DFT results

NbZr3 [Pmm2], on the lattice of HfZr3 / DFT (PBEsol) / density of states within about 0.2 eV of the Fermi level 1.553 states/eV per atom / mean Fermi velocity 3.176 10⁵ m/s / Drude plasma energy (mean over directions) 5.122 eV / resistivity times mean free path, ρλ (mean over directions) 7.846 10⁻¹⁶ Ω m²
In₅Ge [Cmmm, orthorhombic] / BEEF-vdW / density of states within about 0.2 eV of the Fermi level 0.503 states/eV per atom
HfAlC₂ [P4/mmm, tetragonal], +1.2% strain applied along the [001] axis / vdW-DF-cx / density of states within about 0.2 eV of the Fermi level 0.604 states/eV per atom / mean Fermi velocity 4.379 10⁵ m/s / energy relative to the unstrained cell 1.388 meV/atom / uniaxial stress, positive in tension 3.614 GPa
Ba₂Al₃Ge [P6̄m2, hexagonal] / revTPSS / density of states within about 0.2 eV of the Fermi level 0.692 states/eV per atom
Pb₃Ge₅ [Pmm2, orthorhombic], lattice parameters set to Sn₃Ge₅ values / SCAN / density of states within about 0.2 eV of the Fermi level 0.135 states/eV per atom
Ta2Sn [P63/mmc] / HSEsol+SOC / density of states within about 0.2 eV of the Fermi level 0.559 states/eV per atom
Ni₂PtAl₃ [Cmmm, orthorhombic], lattice parameters set to Ni₂CuAl₃ values / r2SCAN+rVV10 / density of states within about 0.2 eV of the Fermi level 0.344 states/eV per atom
gallium(II) selenide (GaSe) [Fm3̄m, cubic] / hybrid DFT (HSE06) / density of states within about 0.2 eV of the Fermi level 0.392 states/eV per atom / mean Fermi velocity 10.06 10⁵ m/s